monoclinic HfO2 (space group P2_1/c, #14), nearest-neighbor V_{O}–Sc_{Hf} pair, charge 0, spin 1/2, on the O site with 3 Hf at a mean 2.08 Å, about C1 symmetry, nucleus: Hf with 7 O at 2.05 to 2.25 Å, 3.38 Å from the atom with the most spin
functional: HSE06 hybrid DFT
remark: hardly checked against measurements for such a metal; the orbital term is left out, and may be large; the isotropic part lacks core polarization
principal ¹⁷⁷Hf hyperfine value (smallest in size): 15.5 MHz
principal ¹⁷⁷Hf hyperfine value (middle in size): 16.1 MHz
principal ¹⁷⁷Hf hyperfine value (largest in size): 17.0 MHz

monoclinic Ga2O3, point defect P_{O}, charge -1, at a 3-fold site of O, Cs symmetry, atom: the defect's P, with 5 Ga as neighbours
functional: r2SCAN meta-GGA
single-atom (Einstein) wavenumber (stiffest axis, with all other atoms held): 476 cm-1
single-atom (Einstein) wavenumber (middle axis, with all other atoms held): 372 cm-1
single-atom (Einstein) wavenumber (softest axis, with all other atoms held): 351 cm-1

amorphous In-Ga-O with In:Ga = 2:1, In atom (bonded to 6 O; to 5 O without the defect; 2.61 Å from the defect) at interstitial H (charge -1; as a hydroxyl; nearest metals In at 2.4 Å, In at 2.5 Å, In at 2.5 Å, In at 2.6 Å and Ga at 3.0 Å)
functional: r2SCAN meta-GGA
remark: not checked against measurements; a learned potential made the glass; metals trap two of the electrons, and in HSE06 such forms are almost never as stable as charge +1; includes a lasting rearrangement of the glass; without the cell's charged background, about 0.2 eV higher per unit of positive charge; with the core hole its sign may differ
initial-state In 1s binding-energy shift (relative to its element's mean in the defect-free film): 0.17 eV
initial-state In 1s binding-energy shift (relative to the same atom without the defect): 0.21 eV

4H-SiC (space group P6_3mc, #186), complex formed by a vanadium substitutional on Si and a Be substitutional on Si, in its lowest form at each charge
functional: HSE06 hybrid DFT
remark: not checked against measurements
change in formation energy at a hydrostatic volume change of -1.5% (charge 0): 25 meV
change in formation energy at a hydrostatic volume change of +1.5% (charge 0): -31 meV
change in formation energy at -2% biaxial strain in the (001) plane (charge 0): 49 meV
change in formation energy at +2% biaxial strain in the (001) plane (charge 0): -183 meV
change in formation energy at -1% strain under uniaxial stress along [100] in the most favourable orientation (charge 0): -1 meV
change in formation energy at +1% strain under uniaxial stress along [100] in the most favourable orientation (charge 0): -40 meV

reaction Cu(hfac)(cod)* → Cu(cyclo[CCH2CH2CHCHCH2CH2CH])(hfac)* + H* on Al-terminated θ-CuAl2(001) precovered with 13.7 H per nm², 1.83 nm² cell, cod: 1,5-cyclooctadiene, hfac: hexafluoroacetylacetonate
functional: RPBE//rev-vdW-DF2
remark: the surface itself rearranges; the layer rearranges into a higher form than its reference, and a lower one may exist; an adsorbed state may be short-lived; it may split as it lands; the barrier may be too high, as the path starts above the reactants' lowest state; may include a further rebuilding of the surface; a lower path, on which other bonds change too, may exist
activation barrier from the adsorbed reactant: 3.16 eV

hydroxylated α-cristobalite SiO2(101) (single silanols, 4.9 OH/nm²), N atom (in C2H6GaN; bonded to 2 C and Ga; accepting an H bond from O) of the adsorbed product of the step O-Ga(NMe2)2* + H → O-Ga(NMe2)* + HNMe2 (earlier: Ga(NMe2)3 monomer binds at O-H and loses NMe2 as HNMe2), coverage 0.61 per nm²
functional: r2SCAN+rVV10
remark: the product may have lower forms
shortest bond length N-C: 1.46 Å
longest bond length N-C: 1.47 Å
bond length N-Ga: 1.93 Å
hydrogen-bond length from H to its acceptor (accepted from O): 1.59 Å
height above the adsorbate-free surface's top heavy atom: 1.5 Å

aqueous cleavage of the Si-Si bond of SiHF-Si on an edge of a ten-atom silicon cage capped with H, as on a (100) face (a cluster model of silicon), by HF with H3O⁺, 3 further explicit waters, etchant at 1 mol/L, its parts already together, an alternative to the lowest path found, associative path
functional: ωB97M-V/SMD//B3LYP-D4
remark: this method missed its lab check; the vibrations don't confirm a saddle
Gibbs energy barrier at 25 °C (largest rise from the reactants or any minimum reached first): 107.9 kJ/mol

Sc adatom on free-standing 1L 1H-MoSe2 with one top-face Se atom exchanged for O, at the transition state for passing through
functional: r2SCAN+rVV10
shortest Sc-Mo distance: 2.63 Å
deformation energy of the sheet: 6.73 eV

amorphous In-Ga-O with In:Ga = 1:2, O atom (neighbours Ga at 1.84 Å (which has 4 O), Ga at 1.89 Å (5 O), Ga at 1.95 Å (4 O); 3.61 Å from the defect) at an O vacancy with one H 3.6 Å away (charge -1; as H on metal; the missing O was bonded to 1 In and 2 Ga; the metals nearest to the vacant site are In at 1.5 Å, Ga at 1.7 Å, In at 2.5 Å, Ga at 3.0 Å and Ga at 3.3 Å)
functional: r2SCAN meta-GGA
remark: not checked against measurements; a learned potential made the glass; metals trap two of the electrons, and in HSE06 such forms are almost never as stable as charge +1; without the cell's charged background, about 0.2 eV higher per unit of positive charge; with the core hole its sign may differ
initial-state O 1s binding-energy shift (relative to its element's mean in the defect-free film): -0.37 eV
initial-state O 1s binding-energy shift (relative to the same atom without the defect): -1.13 eV

β-Si3N4(0001) terminated with 6.0 NH2 and 6.0 NH groups per nm², reaction N-SiCl3* + NH2 → N-SiCl2(NH2)* + Cl (ligand's substitution by a radical; following N-H* + SiCl4 → N-SiCl3* + HCl; the grafted Si is bonded to one NH of the surface), 1.50 nm² cell
functional: r2SCAN+rVV10
remark: the surface has already gained unpaired spins
zero-point correction to the adsorption energy before reaction: 0.21 eV

•As≡Ga3 dangling bond with an added H, near the interface of HfO2 on GaAs(110), 1.1 Å into the GaAs from interface 2, the lower (110) face of GaAs against HfO2
functional: r2SCAN meta-GGA
remark: one site in one model; a lower structure may be missing; not checked against measurements
binding energy (positive if bound) relative to a free H atom (charge 0 before and after): 3.00 eV
binding energy (positive if bound) relative to a free H atom (Fermi level at the VBM of GaAs): 2.92 eV
binding energy (positive if bound) relative to a free H atom (Fermi level at mid-gap of GaAs): 2.50 eV
binding energy (positive if bound) relative to a free H atom (Fermi level at the CBM of GaAs): 2.07 eV

AlAs, nearest-neighbor Te_{As}–Si_{Al} pair, in its lowest form at each charge
functional: DD-r2SCAN
remark: not checked against measurements
relaxation volume (charge 0): 8.0 Å³
slope of the formation energy with tensile biaxial strain in the (001) plane (charge 0): -41 meV/%
slope of the formation energy with tensile strain under uniaxial stress along [110] (charge 0, minimum over orientations): -37 meV/%
slope of the formation energy with tensile strain under uniaxial stress along [110] (charge 0, maximum over orientations): -3 meV/%

chlorinated rutile TiO2(110), with 2.6 terminal Cl and 2.6 bridging Cl per nm², O atom (bonded to H and C, and to Ti of the surface; donating an H bond to Cl) of intact adsorbed EtOH, coverage 0.87 per nm²
functional: PBEsol ΔSCF on r2SCAN+rVV10 geometries
remark: not checked against measurements
core-level O 1s binding-energy shift (relative to O bonded to H and C in gaseous EtOH): 0.21 eV

TiN (space group Fm-3m, #225), vacancy-assisted K migration, on Ti's site, paired with a vacancy of Ti
functional: r2SCAN meta-GGA
Bader charge of K (at the transition state): 0.61 e
magnetic moment of K (at the transition state): 0 μB
relaxation volume (at the transition state): 14.3 Å³
shortest K-N distance (at the transition state): 2.29 Å
shortest K-Ti distance (at the transition state): 2.96 Å

SiH3/RhSi(011) (MnP-type, b < a < c setting, Si-terminated) with 10.1 F/nm² preadsorbed, 1.58 nm² cell
functional: rev-vdW-DF2
remark: the surface itself rearranges; the layer rearranges into a lower form than its reference; the layer has a lower arrangement that the search missed; may include a further rebuilding of the surface
net Bader charge on the adsorbate: 0.43 e
work function change on adsorption: -0.09 eV
highest harmonic wavenumber of the adsorbate: 2171 cm-1

silver at the coincidence-lattice interface of molybdenum (110) with the oxygen-terminated (0001) face of α-quartz SiO2, most stable interstitial site, one solute atom per 1.19 nm², matched at 17:6 surface cells, rotated by 4.7°, SiO2 strained by -0.9% and -4.3%
functional: r2SCAN meta-GGA
remark: not checked against measurements; an idealized interface, with no sites tried inside the SiO2; the partner has distorted
segregation energy from a substitutional site in bulk Mo (negative if bound): -1.82 eV

amorphous In-Zn oxide (In:Zn = 5:1), In atom (bonded to 6 O; 3.88 Å from the defect) at interstitial H (charge +1; as a hydroxyl; nearest metals In at 2.6 Å, In at 2.8 Å, In at 2.9 Å, In at 2.9 Å and In at 3.1 Å)
functional: r2SCAN meta-GGA
remark: such values missed their lab check, which had only other elements; a learned potential made the glass
quadrupole coupling C_Q of ¹¹⁵In: 112 MHz
field-gradient asymmetry η: 0.86

GaN(0001) with 75% of a monolayer of F, counted per top Ga atom, recoil ejection of F from the surface, kick along the outward normal to the F atom, which has 1 F-Ga bond to the surface and is outermost, 1.05 nm² cell at 0 K, one trajectory after a recoil of 5.735 eV
functional: r2SCAN molecular dynamics
rise of the F (at 7.38 fs): 0.53 Å
rise of the F (at 16.32 fs): 1.06 Å
rise of the F (at 25.64 fs): 1.50 Å
rise of the F (at 39.69 fs): 2.03 Å
rise of the F (at 56.3 fs): 2.55 Å

IrSi (space group Pnma, #62), free-standing 1.26 nm thick (001) film, 16 atomic layers, both faces Si-terminated and cut 0.89 Å above the next Ir layer, 300 K, current along [010]
functional: RPBE on rescaled r2SCAN geometries
remark: not checked against measurements
ballistic conductance per width: 10.9 G₀/nm
ballistic conductance per cross-sectional area: 0.666 ×10¹⁵ S/m²
ratio to the bulk's ballistic conductance per area: 0.986
ratio to the bulk's conductivity (at the same constant relaxation time): 0.809

an O vacancy with added 2 F near the interface of amorphous ZrO2 on amorphous SiO2, 0.3 Å into the amorphous ZrO2 from interface 1
functional: HSE06 hybrid DFT
remark: one site in one model; not checked against measurements
binding energy (positive if bound) relative to 2 free F atoms (charge 0 before and after): 10.80 eV
binding energy (positive if bound) relative to 2 free F atoms (Fermi level at the CBM of amorphous ZrO2): 10.80 eV

Cu (space group Fm-3m, #225), cleavage through a sheet of interstitial H in the (100) plane, 3.92 H per nm² or 1 per 4 primitive cells of the plane, neutral cell, cut between atomic planes 1.79 Å apart
functional: r2SCAN+rVV10 on r2SCAN geometries
change in the relaxed work of separation per H atom (its segregation energy from the crystal to the new surface, negative if it embrittles): -0.70 eV
relative change in the relaxed work of separation (from the pure crystal's): -10.7 %

GaSb (space group F-43m, #216), in biaxial tension in (111), equal strains in the plane, free along its normal
functional: r2SCAN meta-GGA
in-plane normal stress (along [1-10], at the highest stress, positive in tension): 9.37 GPa
in-plane normal stress (perpendicular to [1-10] in the plane, at the highest stress, positive in tension): 9.37 GPa
shortest Ga-Sb distance (among the unstrained crystal's neighbours, at the highest stress): 2.66 Å
longest Ga-Sb distance (among the unstrained crystal's neighbours, at the highest stress): 3.07 Å

Ru(0001)-p(2×2)-O (θ = 1/4, hcp sites), Zn atom (bonded to 2 C, and to Ru of the surface) of intact adsorbed ZnEt2, coverage 0.57 per nm²
functional: PBEsol ΔSCF on r2SCAN+rVV10 geometries
remark: its lab check passed, but had no case like this; its calibration, in a metal, may not carry over; at best metastable, as a reacted form is lower
core-level Zn 2p3/2 binding energy (from the Fermi level, calibrated to one measured line): 1021.26 eV

ZrC (space group Fm-3m, #225), vacancy-assisted Ir migration, on C's site, paired with a vacancy of C
functional: RPBE on r2SCAN geometries
remark: the same calculation in r2SCAN missed its lab check
activation energy of diffusion at a fixed vacancy concentration: 2.07 eV

amorphous Si36O75H6 cell representing SiO2 with one OH per six silicon atoms, reaction Si-OH + HBr → Si-Br + H2O of one molecule with one Si-OH bond, mean over 3 typical bonds
functional: r2SCAN on r2SCAN+rVV10 geometries
remark: the same calculation in r2SCAN+rVV10 missed its lab check on reaction energies; the glass is a bond-switching model; at some sites it includes a lasting rearrangement of the glass
reaction energy (from the free gas and the empty glass, with the by-product removed to the gas, negative if favourable): 0.67 eV

CCCHCC(ads) on RuAl(110) with Al/Ru termination
functional: r2SCAN+rVV10//rev-vdW-DF2
remark: the same calculation in rev-vdW-DF2 missed its lab check; the slab's lower magnetic state isn't used
formation energy (against CH4(g) and H2(g)): 7.26 eV

the reaction Mo(NH2)(PF3)4* → Mo(PF3)4* + NH2* on Mo/N-terminated β-Mo2N(001)
functional: r2SCAN+rVV10//rev-vdW-DF2
remark: the same calculation in rev-vdW-DF2 missed its lab check; only an estimate, as no saddle converged
activation barrier from the adsorbed reactant: 0.98 eV

exchange reaction InF3(g) + SiCl(CH3)3(g) → InClF2(g) + SiF(CH3)3(g)
functional: ωB97X-D3(BJ)
activation entropy at 298 K and 1 bar (from separated reactants, singlet path): -163.2 J/(mol K)
zero-point contribution to the activation enthalpy (from separated reactants, singlet path): 3.7 kJ/mol

(-111)-oriented monoclinic ZrO2 after surface hydroxylation (4.5 × 10¹⁴ OH/cm² in bridging sites), C atom (bonded to 3 H and C; one of 4 alike) of intact adsorbed Si(OEt)4, coverage 0.75 per nm²
functional: r2SCAN ΔSCF on r2SCAN+rVV10 geometries
remark: its lab check passed, but had no case like this; a bond of the surface opens
core-level C 1s binding energy (from the vacuum level of the adsorbate-free surface, calibrated to one measured line): 289.97 eV

bare Pnma-NiSi(010) (shortest cell edge along b), Si atom (bonded to 2 H, and to 2 Ni and Si of the surface) of intact adsorbed SiH2, coverage 0.89 per nm²
functional: r2SCAN on r2SCAN+rVV10 geometries
remark: the thin slab distorts; the surface is metastable, as it has a lower form; at best metastable, as a reacted form is lower; a bond of the surface opens
Bader charge of Si (ground state): 1.35 e
Bader charge of Si (with the core hole, counting its charge): 0.13 e
adsorbate's gain of Bader electrons with the core hole (which overstates the charge transfer): 1.60

gaseous Cu(acac)(C2Me2), name: (acetylacetonato)(2-butyne)copper
functional: binary-encounter-Bethe (BEB) theory on G0W0 levels//ωB97X-D3(BJ)
remark: not checked against measurements
total electron-impact ionization cross section at 70 eV: 29.4 Å²
total electron-impact ionization cross section at 100 eV: 29.5 Å²
total electron-impact ionization cross section at 200 eV: 24.9 Å²
total electron-impact ionization cross section at 500 eV: 15.6 Å²
total electron-impact ionization cross section at 1000 eV: 9.73 Å²

short-circuited TiN(111)/Hf0.5Zr0.5O2(001)/TiN(111) capacitor with a polar Pca2_1 film and Ti-terminated electrodes, 8 cation planes thick, ordered alloy, rock-salt TiN strained to fit the film, abrupt single-domain model, polarization counted from cubic fluorite, with W in place of all the outermost cations and 1 O added for each outermost cation at its top interface
functional: r2SCAN+rVV10
remark: not checked against measurements; sensitive to spin
difference between the polarities in the two interfaces' mean electron barrier (polarized up minus down): 0.38 eV